Calculated properties

r2SCAN+rVV10 predicts that the reaction [S]* + HfCl4 → Cl* + [S]HfCl3* at a full inhibitor layer of benzenethiol (bound by PhSH → C6H5* + S* + ½ H2; 2.0 per nm²) on bare W(110) (1.48 nm² cell) has a transition-state Hf–S distance (reacting atoms) of 2.77 Å, a transition-state Hf–Cl distance (reacting atoms) of 3.38 Å, a transition-state Cl–W distance (reacting atoms) of 2.69 Å and a transition-state S–W distance (reacting atoms) of 2.44 Å. r2SCAN+rVV10 predicts that the reaction [CH3S]* + Hf(NMe2)4 → NMe2* + [CH3S]Hf(NMe2)3 (Hf(NMe2)4 = tetrakis(dimethylamido)hafnium) at a full inhibitor layer of methanethiol (bound by MeSH → CH3S* + ½ H2; 6.3 per nm²) on Ru (0001), bare (slab cell with a surface area of 1.57 nm²) has a transition-state Hf–S distance (reacting atoms) of 2.88 Å, a transition-state Hf–N distance (reacting atoms) of 2.94 Å and a transition-state N–Ru distance (reacting atoms) of 2.16 Å.